Computed values

According to ωB97X-D3(BJ), gaseous W(CO)5(py) (name: pentacarbonyl(pyridine)tungsten) has a shortest W-C distance (center to ligand) of 1.989 Å, a longest W-C distance (center to ligand) of 2.056 Å, a W-N distance of 2.296 Å, a smallest C-W-C angle of 89 degrees, a largest C-W-C angle of 178 degrees and a smallest C-W-N angle of 91 degrees.